Computed values

crystal  space group  functional  result
PrV2O6(IO3)  Pbcm  DFT-r2SCAN  2p orbital population per O atom (occupied states) 4.8; O 2p-band center vs. VBM (occupied states) -2.13 eV
C9H8N2S  P4_3, #78  r2SCAN+rVV10  3p orbital population per S atom (occupied states) 3.8; S 3p-band center vs. VBM (occupied states) -4.11 eV
Pt2SbTe3  P-3m1  r2SCAN+rVV10  5s orbital population per Te atom (occupied states) 1.9; tellurium 5s band centre (filled states only, Fermi level at zero) -11.98 eV; 5p orbital population per Te atom (occupied states) 4.1; tellurium 5p band centre (filled states only, Fermi level at zero) -3.89 eV
TaMo2Si6  C222, #21  DFT-r2SCAN  5d orbital population per Ta atom (occupied states) 4.6; tantalum 5d band centre (filled states only, Fermi level at zero) -3.23 eV; 4d orbital population per Mo atom (occupied states) 5.7; molybdenum 4d band centre (filled states only, Fermi level at zero) -3.23 eV; 3p orbital population per Si atom (occupied states) 2.6; silicon 3p band centre (filled states only, Fermi level at zero) -4.96 eV
Ti2Co  Cmcm, #63  DFT-r2SCAN  3d orbital population per Ti atom (occupied states) 3.0; titanium 3d band centre (filled states only, Fermi level at zero) -1.75 eV; 3d orbital population per Co atom (occupied states) 7.8; cobalt 3d band centre (filled states only, Fermi level at zero) -2.57 eV
ZrNiAs  Pnma, #62  DFT-r2SCAN  4p orbital population per As atom (occupied states) 3.8; arsenic 4p band centre (filled states only, Fermi level at zero) -4.89 eV
Sc6Ir5Sn  Immm, #71  DFT-r2SCAN  3d orbital population per Sc atom (occupied states) 1.9; scandium 3d band centre (filled states only, Fermi level at zero) -3.01 eV; 5d orbital population per Ir atom (occupied states) 8.1; iridium 5d band centre (filled states only, Fermi level at zero) -3.15 eV; 5s orbital population per Sn atom (occupied states) 1.4; tin 5s band centre (filled states only, Fermi level at zero) -8.54 eV
BaPtZnIn2  P4/nmm, #129  DFT-r2SCAN  5p orbital population per Ba atom (occupied states) 6.0; barium 5p band centre (filled states only, Fermi level at zero) -13.55 eV; 5d orbital population per Pt atom (occupied states) 9.2; platinum 5d band centre (filled states only, Fermi level at zero) -3.00 eV; 3d orbital population per Zn atom (occupied states) 10; zinc 3d band centre (filled states only, Fermi level at zero) -7.32 eV
RbIn(SeO4)2  R-3, #148  DFT-r2SCAN  4p orbital population per Rb atom (occupied states) 6.0; Rb 4p-band center vs. VBM (occupied states) -7.64 eV; 5s orbital population per In atom (occupied states) 0.5; In 5s-band center vs. VBM (occupied states) -5.81 eV; 5p orbital population per In atom (occupied states) 0.7; In 5p-band center vs. VBM (occupied states) -4.42 eV
RbMgAlH6  Imma, #74  DFT-r2SCAN  4p orbital population per Rb atom (occupied states) 6.0; Rb 4p-band center vs. VBM (occupied states) -10.69 eV; 3p orbital population per Al atom (occupied states) 2.0; Al 3p-band center vs. VBM (occupied states) -3.41 eV; 1s orbital population per H atom (occupied states) 1.4; H 1s-band center vs. VBM (occupied states) -2.55 eV
cubic K2ReBr6  -  r2SCAN+rVV10  3p orbital population per K atom (occupied states) 6.0; K 3p-band center vs. VBM (occupied states) -13.07 eV; 5d orbital population per Re atom (occupied states) 5.2; Re 5d-band center vs. VBM (occupied states) -2.91 eV; 4p orbital population per Br atom (occupied states) 5.4; Br 4p-band center vs. VBM (occupied states) -2.38 eV
MgHf4InC2  P-6m2, #187  DFT-r2SCAN  5d orbital population per Hf atom (occupied states) 3.0; hafnium 5d band centre (filled states only, Fermi level at zero) -2.48 eV; 5s orbital population per In atom (occupied states) 1.1; indium 5s band centre (filled states only, Fermi level at zero) -5.42 eV; 5p orbital population per In atom (occupied states) 2.3; indium 5p band centre (filled states only, Fermi level at zero) -2.58 eV
TiTa2Sn  P4/mmm  DFT-r2SCAN  3d orbital population per Ti atom (occupied states) 2.9; titanium 3d band centre (filled states only, Fermi level at zero) -1.58 eV; 5d orbital population per Ta atom (occupied states) 4.1; tantalum 5d band centre (filled states only, Fermi level at zero) -2.00 eV; 5s orbital population per Sn atom (occupied states) 1.2; tin 5s band centre (filled states only, Fermi level at zero) -8.71 eV
Ba2Cu(PO4)2  C2/m, #12  DFT-r2SCAN  2p orbital population per O atom (occupied states) 5.1; O 2p-band center vs. VBM (occupied states) -2.95 eV
Ni9Al2As  P4/mmm, #123  DFT-r2SCAN  3d orbital population per Ni atom (occupied states) 8.9; nickel 3d band centre (filled states only, Fermi level at zero) -2.10 eV; 3p orbital population per Al atom (occupied states) 2.4; aluminum 3p band centre (filled states only, Fermi level at zero) -4.41 eV; 4s orbital population per As atom (occupied states) 1.7; arsenic 4s band centre (filled states only, Fermi level at zero) -12.59 eV
Bi6AtO12  R-3, #148  r2SCAN+rVV10  6s orbital population per Bi atom (occupied states) 1.7; Bi 6s-band center vs. VBM (occupied states) -8.28 eV; 6p orbital population per Bi atom (occupied states) 1.3; Bi 6p-band center vs. VBM (occupied states) -3.84 eV; 6p orbital population per At atom (occupied states) 1.8; At 6p-band center vs. VBM (occupied states) -5.96 eV